Simulation summary

[HSE06 ΔSCF on r²SCAN+rVV10 geometries] pristine MgO (100) facet, surface Mg atom (bonded to 5 O; 2.2 Å below the adsorbate-free surface's top heavy atom) beside intact adsorbed Si2Cl6, coverage 0.71 per nm² (remark: its lab check passed, but had no case like this; a bond of the surface opens): core-level Mg 2p3/2 binding-energy shift (relative to the substrate's own line) = 0.48 eV